MgMoN2 (No. 166), lattice parameters set to MgTiN2 values | SevenNet-0 (machine-learned potential) | bulk modulus 290 GPa
VMnFeZn (No. 216) | DFT-PBEsol (remark: doubtful) | bulk modulus 201 GPa
Fe2Ni3Cu (No. 123) | EAM (force field) | bulk modulus 139 GPa
RuIrNi4Si6 (No. 25) | SevenNet-l3i5 (machine-learned potential) | bulk modulus 200 GPa
Mg3Pt2In2 (No. 166), lattice parameters set to Mg3Ni2In2 values | MACE-MPA-0 (machine-learned potential) | bulk modulus 107 GPa
MnFeCoNi5 (No. 38) | MACE-MPA-0 (machine-learned potential) | bulk modulus 192 GPa
sodium hexafluorotitanate (No. 162) | DFT-PBEsol | bulk modulus 47 GPa
La4AsTe7 (P-4m2) | DFT-r2SCAN | bulk modulus 58 GPa
HfWO5 (No. 6) | PET-OMat-S (machine-learned potential) | bulk modulus 150 GPa
Mg2Y3Sn (No. 164) | SevenNet-l3i5 (machine-learned potential) | bulk modulus 48 GPa
CdY (No. 221) | optB88-vdW | bulk modulus 61 GPa
CrTa4NbB6 (No. 10) | PET-OMat-S (machine-learned potential) | bulk modulus 246 GPa
PbBi2HfO6 (No. 146), lattice parameters set to CaBi2HfO6 values | DFT-r2SCAN | bulk modulus 104 GPa
Nb4Zn3 (P6/mmm) | DFT-PBEsol | bulk modulus 172 GPa
Re3Ir (No. 221) | DFT-PBEsol | bulk modulus 407 GPa
Hf4Si2CO (No. 164) | SevenNet-0 (machine-learned potential) (remark: doubtful: it relaxed to a cell whose proportions differ from the given one's by over 8%) | bulk modulus 154 GPa
RbSc2TlSe4 (P-6m2) | PET-OMAD-S (machine-learned potential) | bulk modulus 44 GPa
TaNi2 (Fd-3m) | EAM (force field) | bulk modulus 172 GPa
NaCl-type yttrium monoselenide | BLYP | bulk modulus 70 GPa [measured: bulk modulus = 82 GPa]
ZnAt2 (No. 122) | DFT-HSE06 | bulk modulus 6 GPa
Y6Al2CN (No. 123) | SevenNet-0 (machine-learned potential) | bulk modulus 73 GPa
CsCuSe (No. 194) | DFT-PBEsol | bulk modulus 39 GPa
Rh7Zn (No. 225) | PET-OMat-S (machine-learned potential) | bulk modulus 227 GPa
cesium manganese bromide (No. 221) | PET-OMat-S (machine-learned potential) | bulk modulus 26 GPa